Computed values

Q: What does harmonic transition-state theory on RPBE//rev-vdW-DF2 give for the surface reaction SiF2I2(ads) → SiFI2(ads) + F(ads) on C49-TiSi2(021) with Si termination (lattice parameters a < c < b) (remark: the path may rise further; only an estimate, as no saddle converged)?
A: The log10 of the site-normalized backward rate constant in s⁻¹ at unit coverages, 300 °C is 2.8 and the log10 γ at 300 °C, γ = reaction probability per gas-surface collision is -14.2.

Q: What does PBEsol on rescaled r2SCAN geometries give for an unsupported 0.44-nm-thick nanosheet with (101) faces, made of tetragonal Al3Ti (titanium trialuminide) (space group #139) (D022 structure, 5 atomic layers, both faces Al-terminated and cut 0.87 Å above the next Al layer) (remark: functionals differ widely on its moments)?
A: The maximum magnetic moment per atomic site is 0.00 μB.

Task: estimate the r2SCAN on HSE06 geometries result for Mn on Hf's site in monoclinic HfO2 (space group P21/c) (charge -2, spin 5/2, about C1 symmetry, nucleus: O with 2 Hf at 1.98 to 2.05 Å and 1 Mn at 2.11 Å, 2.11 Å from the atom with the most spin).
Answer: site spin magnetisation (Voronoi-cell integration) 0.054 electrons

Q: What does binary-encounter-Bethe (BEB) theory on Hartree-Fock orbitals with an ωB97M-V threshold give for gaseous B(NMe2)2 (name: bis(dimethylamido)boron) (remark: not checked against measurements)?
A: The total EI cross section (8 eV) is 0.295 Å², the total EI cross section (10 eV) is 0.699 Å², the total EI cross section (12 eV) is 1.37 Å², the total EI cross section (15 eV) is 2.59 Å², the total EI cross section (20 eV) is 6.05 Å² and the total EI cross section (30 eV) is 11.5 Å².

Task: estimate the r2SCAN+rVV10 result for boron-doped wurtzite Al0.67Sc0.33N (2.08% of cation sites) (σ = 0, Al31Sc16BN48 SQS (one configuration), homogeneous P reversal, wurtzite → h-BN-like → inverted wurtzite) (remark: not checked against measurements).
Answer: transition-state energy for polarization switching, relative to the initial polar state 95.3 meV per formula unit and energy of the switched state referenced to the as-built state, dopants staying on the same sites 5.0 meV per formula unit

Task: estimate the HISS result for N on O's site in amorphous InGaZnO4 of low density (5.53 g/cm³) (at an O site originally bonded to Ga at 1.81 Å, Ga at 1.90 Å, In at 2.14 Å, Fermi level at the conduction band minimum, against ½N2 and ½O2) (remark: a learned potential made the glass; not checked against measurements, and a related check on crystals missed; one site in one model).
Answer: formation energy of the defect in the +1 charge state 6.68 eV and formation energy of the defect in the -1 charge state 3.93 eV

Q: What does r2SCAN meta-GGA give for clean, atomically flat CrB-type ZrAl(001) surface (1×1 surface unit cell)?
A: The first-to-second-layer spacing relaxation, Δd12 (contraction negative) is -2.0 %.

Task: estimate the ωB97M-V//ωB97X-D3(BJ) result for dissociative electron capture by gaseous CHF2CHF to give CHF2CF⁻ and atomic hydrogen (parent molecule: 1,2,2-trifluoroethyl radical) (remark: not checked against measurements).
Answer: reaction threshold energy from thermochemistry at 0 K 2.55 eV

Q: What does HSE06 hybrid DFT give for nitrogen substituting for oxygen in amorphous indium gallium zinc oxide (In:Ga:Zn = 2:1:2) (oxygen site, original nearest neighbors: Zn 1.96 Å, In 2.10 Å, In 2.18 Å, In 2.33 Å) (remark: a learned potential made the glass; not checked against measurements, and a related check on crystals missed; a single hole may be bound too weakly; one site in one model; may include the glass's own relaxation; includes a lasting rearrangement of the glass)?
A: The (+1/0) thermodynamic transition level below the conduction band edge is 0.09 eV and the (+1/0) thermodynamic transition level above the valence band edge is 2.31 eV.

Q: What does harmonic transition-state theory on RPBE//rev-vdW-DF2 give for loss of one H atom from adsorbed SiH2CH2CHCH2 to the surface, forming SiHCH2CHCH2* and H*, on Si-terminated NiSi2(111) (remark: the saddle is mainly another motion than the bond's breaking)?
A: The lg(k_fwd/s⁻¹) at 200 °C is 5.7, the lg(k_fwd/s⁻¹) at 300 °C is 6.9, the lg(k_fwd/s⁻¹) at 400 °C is 7.8 and the log10 of the site-normalized backward rate constant in s⁻¹ at unit coverages, 300 °C is 5.3.

Q: What does ωB97X-D3(BJ) give for gaseous B(NH2)2 (name: diamidoboron)?
A: The B partial atomic charge (Hirshfeld) is 0.09 e, the Hirshfeld charge per amido ligand is -0.04 e, the Hirshfeld spin population ρ_spin(B) is 0.79 and the Hirshfeld spin population per amido ligand is 0.11.

Q: What does r2SCAN-D4//ωB97X-D3(BJ) give for dissociative electron capture by gaseous MoH2Cl2 to give MoHCl2⁻ and atomic hydrogen (remark: not checked against measurements)?
A: The reaction threshold energy from thermochemistry at 0 K is 0.23 eV.

Task: estimate the B2GP-PLYP-D3(BJ)//ωB97X-D3(BJ) result for the gas-phase ion-pair formation e⁻ + SiH2(NEt2) → SiH2⁻ + NEt2⁺ (rearranged) + e⁻ (remark: not checked against measurements).
Answer: reaction threshold energy from thermochemistry at 0 K 7.05 eV

Q: What does HSE06 hybrid DFT give for As incorporated on the O sublattice in β-gallium oxide (space group #12) (4-fold Ga-coordinated O site, mean distance 2.01 Å, total magnetic moment 0 μB for q = +5 and 1 μB for q = +4) (remark: it has rearranged away from the named sites; the same atoms are lower as another defect; one charge is never the lowest (negative U); an unsure charge correction; the carrier changes its orbital on the way; the host also self-traps holes; such barriers missed their lab check, and real ones can be far lower)?
A: The classical hole capture barrier at charge +4 from the configuration coordinate diagram is 0.04 eV.

Q: What does a collision-limit estimate on ωB97M(2)//PBE0-D3(BJ) with Lindemann falloff give for the gas-phase reaction Zn(C2H5)Br → Zn(C2H5) + Br (remark: not checked against measurements)?
A: The log10 of the upper-bound first-order rate constant (s⁻¹) at 300 °C under 100 Pa of N2 is -19.8.

Q: What does PBE0-D3(BJ) give for the gas-phase reaction GaH3 + H2O → GaH2(OH) + H2?
A: The modulus of the imaginary harmonic frequency of the transition structure is 1264 cm-1, the O-H distance of the breaking bond at the TS is 1.313 angstrom, the Ga-H distance of the breaking bond at the TS is 1.823 angstrom, the transition-state H-H bond length (bond being formed) is 0.990 angstrom and the r‡(Ga···O), forming is 1.967 angstrom.